DFT results

r²SCAN gives Ge solute at the (10-12)[1-210] symmetrical tilt grain boundary in hcp Ru (one solute atom per 0.69 nm²) (remark: not checked against measurements) a FS segregation energy with the solute in its most stable site on either fracture surface, substitutional site in bulk Ru as zero (negative = bound) of -2.31 eV.